DFT results

We ran LAK on r2SCAN geometries on a Zn atom (bonded to 4 O; 3.51 Å from the defect) at interstitial H (charge -1; as H on metal; nearest metals Zn at 1.6 Å, Zn at 2.6 Å, Ga at 2.7 Å, Zn at 3.1 Å and In at 3.1 Å) in a-InGaZnO4 (low density, 5.24 g/cc) (remark: such values missed their lab check; a learned potential made the glass; usually not the lowest form at this charge) and found that its ⁶⁷Zn quadrupole coupling C_Q (eQV_zz/h) is 25.9 MHz.